| Crystal | Space group | Functional | Result |
|---|---|---|---|
| NbRu2Cu | P4/mmm | r²SCAN | Nb 4d electron count per atom (filled states) 4.1; centre of gravity of the occupied Nb 4d states with respect to the Fermi energy -3.11 eV; Ru 4d electron count per atom (filled states) 7.3; centre of gravity of the occupied Ru 4d states with respect to the Fermi energy -2.62 eV; Cu 3d electron count per atom (filled states) 9.6; centre of gravity of the occupied Cu 3d states with respect to the Fermi energy -3.34 eV |
| Mg8AuGa2 | C2/m | r²SCAN | Au 5d electron count per atom (filled states) 9.8; centre of gravity of the occupied Au 5d states with respect to the Fermi energy -5.36 eV; Ga 4s electron count per atom (filled states) 1.7; centre of gravity of the occupied Ga 4s states with respect to the Fermi energy -6.51 eV; Ga 4p electron count per atom (filled states) 3.9; centre of gravity of the occupied Ga 4p states with respect to the Fermi energy -2.49 eV |
| intermetallic HfGa2 | Imma, No. 74 | r²SCAN | Hf 5d electron count per atom (filled states) 3.2; centre of gravity of the occupied Hf 5d states with respect to the Fermi energy -2.57 eV; Ga 4s electron count per atom (filled states) 0.9; centre of gravity of the occupied Ga 4s states with respect to the Fermi energy -7.82 eV; Ga 4p electron count per atom (filled states) 2.2; centre of gravity of the occupied Ga 4p states with respect to the Fermi energy -4.22 eV |
| intermetallic CaAgGa4 | Cmcm, No. 63 | r²SCAN | Ag 4d electron count per atom (filled states) 9.7; centre of gravity of the occupied Ag 4d states with respect to the Fermi energy -5.85 eV; Ga 4s electron count per atom (filled states) 1.3; centre of gravity of the occupied Ga 4s states with respect to the Fermi energy -6.09 eV; Ga 4p electron count per atom (filled states) 2.2; centre of gravity of the occupied Ga 4p states with respect to the Fermi energy -3.40 eV |
| intermetallic YAg4Al8 | I4/mmm, No. 139 | r²SCAN | Y 4d electron count per atom (filled states) 2.4; centre of gravity of the occupied Y 4d states with respect to the Fermi energy -2.46 eV; Ag 4d electron count per atom (filled states) 9.7; centre of gravity of the occupied Ag 4d states with respect to the Fermi energy -6.58 eV; Al 3p electron count per atom (filled states) 2.3; centre of gravity of the occupied Al 3p states with respect to the Fermi energy -4.26 eV |
| Y4RhZn2Al | R-3m | r²SCAN | Al 3p electron count per atom (filled states) 2.6; centre of gravity of the occupied Al 3p states with respect to the Fermi energy -1.95 eV |
| Ba2CuPO | P21/m | r²SCAN | O 2p electron count per atom (filled states) 5.3; band center ε_2p − E_VBM of occupied O states -3.53 eV |
| cesium plutonium bromide (CsPuBr5) | P-1, No. 2 | r2SCAN+rVV10 | Cs 5p electron count per atom (filled states) 6.0; band center ε_5p − E_VBM of occupied Cs states -6.78 eV; Pu 6d electron count per atom (filled states) 2.3; Pu 5f electron count per atom (filled states) 5.0; band center ε_5f − E_VBM of occupied Pu states -1.30 eV; Br 4p electron count per atom (filled states) 5.3 |
| Ca2PdPt4Sn3 | P-4m2 | r²SCAN | Sn 5p electron count per atom (filled states) 2.9; centre of gravity of the occupied Sn 5p states with respect to the Fermi energy -3.66 eV |
| intermetallic Ag15InAl4 | P4/mmm, No. 123 | r²SCAN | Ag 4d electron count per atom (filled states) 9.8; centre of gravity of the occupied Ag 4d states with respect to the Fermi energy -5.26 eV; In 5s electron count per atom (filled states) 1.4; centre of gravity of the occupied In 5s states with respect to the Fermi energy -6.07 eV; In 5p electron count per atom (filled states) 2.6; centre of gravity of the occupied In 5p states with respect to the Fermi energy -3.41 eV |
| scandium copper silicide (Sc2CuSi2) | C2/m, No. 12 | r²SCAN | Sc 3d electron count per atom (filled states) 2.0; centre of gravity of the occupied Sc 3d states with respect to the Fermi energy -2.00 eV; Cu 3d electron count per atom (filled states) 9.7; centre of gravity of the occupied Cu 3d states with respect to the Fermi energy -4.03 eV; Si 3p electron count per atom (filled states) 3.3; centre of gravity of the occupied Si 3p states with respect to the Fermi energy -3.30 eV |
| C18H8N5S2 | P21/m, No. 11 | r2SCAN+rVV10 | C 2p electron count per atom (filled states) 2.6; centre of gravity of the occupied C 2p states with respect to the Fermi energy -5.92 eV; H 1s electron count per atom (filled states) 0.7; centre of gravity of the occupied H 1s states with respect to the Fermi energy -6.78 eV; N 2p electron count per atom (filled states) 3.5; centre of gravity of the occupied N 2p states with respect to the Fermi energy -4.50 eV |
| monohydrocalcite (CaCO3·H2O) | - | r2SCAN+rVV10 | H 1s electron count per atom (filled states) 0.4; band center ε_1s − E_VBM of occupied H states -7.17 eV; C 2p electron count per atom (filled states) 1.4; band center ε_2p − E_VBM of occupied C states -5.53 eV; O 2p electron count per atom (filled states) 4.9; band center ε_2p − E_VBM of occupied O states -3.10 eV |
| intermetallic Ti2CuIn | I4/mmm, No. 139 | r²SCAN | In 5p electron count per atom (filled states) 2.9; centre of gravity of the occupied In 5p states with respect to the Fermi energy -2.89 eV |
| Fe2Mn2Cr2GeSi | P-4m2, No. 115 | r²SCAN | Ge 4s electron count per atom (filled states) 1.4; centre of gravity of the occupied Ge 4s states with respect to the Fermi energy -9.66 eV; Ge 4p electron count per atom (filled states) 3.4; centre of gravity of the occupied Ge 4p states with respect to the Fermi energy -3.95 eV; Si 3p electron count per atom (filled states) 3.4; centre of gravity of the occupied Si 3p states with respect to the Fermi energy -4.16 eV |
| RbPTeO5 | P-1 | r²SCAN | Te 5p electron count per atom (filled states) 1.9; band center ε_5p − E_VBM of occupied Te states -4.57 eV; O 2p electron count per atom (filled states) 5.0; band center ε_2p − E_VBM of occupied O states -2.72 eV |
| yttrium ruthenium oxide (YRuO4) | P21/c, No. 14 | r²SCAN | Y 4d electron count per atom (filled states) 1.1; band center ε_4d − E_VBM of occupied Y states -3.37 eV; Ru 4d electron count per atom (filled states) 5.5; band center ε_4d − E_VBM of occupied Ru states -4.18 eV; O 2p electron count per atom (filled states) 4.8; band center ε_2p − E_VBM of occupied O states -3.04 eV |
| sodium thallium gallium iodide (NaTl2GaI4) | P2/m, No. 10 | r2SCAN+rVV10 | I 5p electron count per atom (filled states) 5.3; band center ε_5p − E_VBM of occupied I states -2.33 eV |
| rubidium potassium thallium fluoride (RbK2TlF6) | P21/c, No. 14 | r²SCAN | Tl 6p electron count per atom (filled states) 0.5; band center ε_6p − E_VBM of occupied Tl states -1.95 eV; F 2p electron count per atom (filled states) 5.7; band center ε_2p − E_VBM of occupied F states -0.98 eV |
| CoKBr2F | P21/m, No. 11 | r2SCAN+U+rVV10 | F 2p electron count per atom (filled states) 5.8; band center ε_2p − E_VBM of occupied F states -2.89 eV |
| C8H18BBr2NO2 | P-1 | r2SCAN+rVV10 | C 2p electron count per atom (filled states) 3.0; band center ε_2p − E_VBM of occupied C states -4.41 eV; H 1s electron count per atom (filled states) 0.7; band center ε_1s − E_VBM of occupied H states -4.70 eV; B 2p electron count per atom (filled states) 1.6; band center ε_2p − E_VBM of occupied B states -3.98 eV |
| Sr3AsN | Pm-3m | r2SCAN+rVV10 | As 4s electron count per atom (filled states) 1.8; band center ε_4s − E_VBM of occupied As states -9.75 eV; As 4p electron count per atom (filled states) 4.9; band center ε_4p − E_VBM of occupied As states -1.73 eV; N 2p electron count per atom (filled states) 4.9; band center ε_2p − E_VBM of occupied N states -1.28 eV |
| intermetallic HfNiGa | P-62c, No. 190 | r²SCAN | Hf 5d electron count per atom (filled states) 3.1; centre of gravity of the occupied Hf 5d states with respect to the Fermi energy -2.66 eV; Ni 3d electron count per atom (filled states) 8.8; centre of gravity of the occupied Ni 3d states with respect to the Fermi energy -2.41 eV; Ga 4s electron count per atom (filled states) 1.1; centre of gravity of the occupied Ga 4s states with respect to the Fermi energy -7.18 eV |
| intermetallic La3Ni2PtZn3 | P-62m, No. 189 | r²SCAN | La 5d electron count per atom (filled states) 2.6; centre of gravity of the occupied La 5d states with respect to the Fermi energy -2.21 eV; La 4f electron count per atom (filled states) 0.2; centre of gravity of the occupied La 4f states with respect to the Fermi energy -1.53 eV; Ni 3d electron count per atom (filled states) 8.9; centre of gravity of the occupied Ni 3d states with respect to the Fermi energy -1.79 eV |
| lithium niobate | P4mm, No. 99 | r²SCAN | Nb 4d electron count per atom (filled states) 2.6; band center ε_4d − E_VBM of occupied Nb states -3.62 eV; O 2p electron count per atom (filled states) 4.9; band center ε_2p − E_VBM of occupied O states -2.23 eV |
| CsRb2InP2 | Ibam | r2SCAN+rVV10 | In 5p electron count per atom (filled states) 1.8; P 3p electron count per atom (filled states) 4.4; band center ε_3p − E_VBM of occupied P states -1.09 eV |
| Ba4Ag | Fdd2 | r²SCAN | Ba 5p electron count per atom (filled states) 6.0; centre of gravity of the occupied Ba 5p states with respect to the Fermi energy -14.68 eV; Ag 4d electron count per atom (filled states) 9.9; centre of gravity of the occupied Ag 4d states with respect to the Fermi energy -5.13 eV |
| calcium platinum antimonide (Ca6PtSb2) | P-62m, No. 189 | r2SCAN+rVV10 | Pt 5d electron count per atom (filled states) 9.5; centre of gravity of the occupied Pt 5d states with respect to the Fermi energy -2.84 eV; Sb 5s electron count per atom (filled states) 1.8; centre of gravity of the occupied Sb 5s states with respect to the Fermi energy -9.35 eV; Sb 5p electron count per atom (filled states) 5.0; centre of gravity of the occupied Sb 5p states with respect to the Fermi energy -2.51 eV |
| intermetallic ScZnAl | P-6m2, No. 187 | r²SCAN | Sc 3d electron count per atom (filled states) 2.1; centre of gravity of the occupied Sc 3d states with respect to the Fermi energy -1.59 eV; Zn 3d electron count per atom (filled states) 9.9; centre of gravity of the occupied Zn 3d states with respect to the Fermi energy -7.48 eV; Al 3p electron count per atom (filled states) 2.9; centre of gravity of the occupied Al 3p states with respect to the Fermi energy -2.64 eV |
| C34H30N4O12 | P-1, No. 2 | r2SCAN+rVV10 | N 2p electron count per atom (filled states) 3.5; band center ε_2p − E_VBM of occupied N states -4.30 eV |
| calcium yttrium silver telluride (CaYAgTe3) | P21/m, No. 11 | r2SCAN+rVV10 | Ag 4d electron count per atom (filled states) 9.9; band center ε_4d − E_VBM of occupied Ag states -4.45 eV; Y 4d electron count per atom (filled states) 1.9; Te 5s electron count per atom (filled states) 1.8; band center ε_5s − E_VBM of occupied Te states -10.89 eV; Te 5p electron count per atom (filled states) 4.9 |
| CaZr2Zn9 | R-3m | r²SCAN | Zr 4d electron count per atom (filled states) 3.6; centre of gravity of the occupied Zr 4d states with respect to the Fermi energy -1.58 eV; Zn 3d electron count per atom (filled states) 10; centre of gravity of the occupied Zn 3d states with respect to the Fermi energy -7.48 eV |